Simulation summary

Calculations on chalcopyrite silver indium sulfide with MS2 yield a formation energy of -0.39 eV per atom.